First-principles data

- Sn2PbSi (P-6m2): LDA (remark: without LO-TO splitting) highest Γ-point phonon frequency 419 1/cm
- Ga6PAs5 (P3m1): PBEsol (remark: without LO-TO splitting) highest Γ-point phonon frequency 358 1/cm
- AuCu2In (P4/mmm): PBEsol (remark: without LO-TO splitting) highest Γ-point phonon frequency 192 1/cm
- YSc3O6 (R-3): r2SCAN (remark: without LO-TO splitting) highest Γ-point phonon frequency 638 1/cm